Calculations on BaLa2Ti3O10 (space group Cmcm, no. 63) with DFT (r2SCAN) yield a frequency of the strongest IR mode of 126 cm-1, an integrated intensity of the strongest infrared absorption band of 2457 km/mol, a total IR intensity of 24112 km/mol and a wavenumber of the highest-lying longitudinal polar phonon of 880 cm-1.
With DFT (r2SCAN), we obtain for silver bismuth disulfide (AgBiS2) (space group R-3m, no. 166) (remark: without LO-TO splitting) a top zone-centre optical mode of 253 cm-1.
With r2SCAN+rVV10, we obtain for Sr2ZnAsP (space group Cmc21) (at 300 K) a κ_L along a of 2.6 W m⁻¹ K⁻¹, a κ_ph ∥ b of 0.89 W m⁻¹ K⁻¹ and a lattice thermal conductivity κ_l in the c direction of 1.6 W m⁻¹ K⁻¹.
With DFT (r2SCAN), we obtain for Cs(NH3)NH2 (space group Pnma, no. 62) a one-dimensional r.m.s. amplitude of vibration of cesium atoms at 0 K of 0.055 Å, a one-dimensional r.m.s. amplitude of vibration of nitrogen atoms at 0 K of 0.089 Å and a one-dimensional r.m.s. amplitude of vibration of hydrogen atoms at 0 K of 0.161 Å.
Calculations on In3AlN4 (space group Cm, no. 8) with HSE06 with spin–orbit coupling yield a Seebeck coefficient at zero doping and 900 K with 1/τ(E) ∝ DOS(E) of -773 uV/K.
With PBEsol with spin–orbit coupling, we obtain for SrAu2Si2 (space group I4/mmm, no. 139) a resistivity ρ at 300 K of 17 μΩ-cm.
Calculations on free carriers (electrons) in barium orthotitanate (Ba2TiO4) (space group I4/mmm, no. 139) with r2SCAN with spin–orbit coupling yield a thermoelectric power at 300 K and a carrier density of 1e+18 cm⁻³ of -546 uV/K, a thermoelectric power at 300 K and a carrier density of 1e+19 cm⁻³ of -348 uV/K, a thermoelectric power at 300 K and a carrier density of 1e+20 cm⁻³ of -152 uV/K and a thermoelectric power at 300 K and a carrier density of 1e+21 cm⁻³ of -22 uV/K.
With DFT (r2SCAN), we obtain for AlB2-type manganese diboride a one-dimensional r.m.s. amplitude of vibration of manganese atoms at 0 K of 0.039 Å and a one-dimensional r.m.s. amplitude of vibration of boron atoms at 0 K of 0.053 Å.
With DFT (r2SCAN), we obtain for melilite-type Ba2ZnGe2OS6 a heat of formation of -1.5 eV/atom.
Calculations on electrons in AgPt2Se3 (space group P-3m1) with r2SCAN with spin–orbit coupling (remark: The undoped crystal's own electrons and holes change the coefficient by 10 μV/K or more up to 10¹⁸ per cm³ at 300 K, up to 10¹⁹ at 600 K and up to 10²⁰ at 900 K, and the second set's often at heavier doping and lower temperature too. Those values hang on the gap, and on giving electrons and holes the same relaxation time. r2SCAN usually makes a gap too narrow. HSE06 gives these bands a gap of 0.55 eV) yield a thermoelectric power at 600 K and a carrier density of 1e+18 cm⁻³ of -231 uV/K, a thermoelectric power at 600 K and a carrier density of 1e+19 cm⁻³ of -250 uV/K, a thermoelectric power at 600 K and a carrier density of 1e+20 cm⁻³ of -208 uV/K and a thermoelectric power at 600 K and a carrier density of 1e+21 cm⁻³ of -73 uV/K.
Calculations on free holes in potassium hydrogen carbonate (KHCO3) (space group P2_1/c, no. 14) with HSE06 with spin–orbit coupling (remark: The holes are so heavy that they may hop rather than move in bands, which the calculation assumes) yield a thermoelectric power at 900 K and a carrier density of 1e+18 cm⁻³ of 799 uV/K, a thermoelectric power at 900 K and a carrier density of 1e+19 cm⁻³ of 601 uV/K, a thermoelectric power at 900 K and a carrier density of 1e+20 cm⁻³ of 402 uV/K and a thermoelectric power at 900 K and a carrier density of 1e+21 cm⁻³ of 201 uV/K.
With DFT (r2SCAN), we obtain for BeSnAsP (space group Cc, no. 9) a maximum thickness-shear-mode (TSM) coupling coefficient k² of 0.1 %, a maximum clamped-film piezoelectric constant e_31,f of 0.09 C/m² and an energy-harvesting figure of merit FOM_max of 0.1 GPa.